1. I3LiMn [R-3, no. 148]: r2SCAN+U+rVV10 volume 31.1 Å³ per atom
2. Ag8In [I4/mmm, no. 139], (301) face: r2SCAN meta-GGA adsorption energy of H2O by r2SCAN -0.25 eV, adsorption energy of NH3 by r2SCAN -0.45 eV, adsorption energy of H2O less that of NH3 by r2SCAN 0.196 eV
3. Mo4O15Y2 [P2_1/c, no. 14]: r2SCAN meta-GGA net moment 0.00 μB per atom
4. Nb4Ru [C2/m, no. 12], (510) face: r2SCAN meta-GGA surface energy 2.46 J/m²
5. Zn2SiO4 [I-42d]: r2SCAN meta-GGA (remark: with most of the surface rearranged) elongation of the equilibrium shape 1, flatness of the equilibrium shape 1.01, share of the equilibrium shape on its main form of face 59 %, mean surface energy of the equilibrium shape 1.14 J/m², formation energy of a 5 nm particle -2.141 eV per atom, sphericity of the equilibrium shape 0.908
6. N9Sb [P-1, no. 2], point defect Mo_Sb: r2SCAN+rVV10, against HSE06's band edges defect's donor level, below the conduction-band bottom 1.62 eV, defect's acceptor level, above the valence-band top 1.70 eV, defect's deepest level, from the nearer band edge 1.62 eV
7. Bi4CaO8 [P-1, no. 2]: r2SCAN meta-GGA volume 16.8 Å³ per atom
8. CaO2 [C2/c, no. 15]: DD-r2SCANH calculated band gap 7.15 eV
9. As4Rh6Y [P-6m2, no. 187]: r2SCAN meta-GGA bulk modulus 194 GPa
10. Ho2NiSi3 [Fmmm, no. 69], (111) face, no spin: r2SCAN meta-GGA work function 4.08 eV
11. Ba3Mg8NaO32P8 [P-1, no. 2]: r2SCAN0 (remark: the magnetic order is undecided) largest atomic moment 0.22 μB, magnetisation 0.01 T
12. Pr3S2Se [P-3m1, no. 164]: r2SCAN+rVV10 (remark: 4f moments left out) net moment 0.00 μB per atom
13. Co4FeTh [P-6m2, no. 187], (10-10) face: RPBE adsorption energy of N by RPBE -1.75 eV
14. CrO6Ti2 [P-31m, no. 162]: DFT (PBEsol) volume 9.7 Å³ per atom
15. Ge5Ni3Pr2 [Ibam, no. 72]: DFT (PBEsol) shear modulus 65 GPa, Young's modulus 165 GPa
16. GeN4SiZn2 [P2_1, no. 4]: DD-RSH-CAM with spin-orbit coupling calculated excess of the least direct gap over the band gap by DD-RSH-CAM 0.00 eV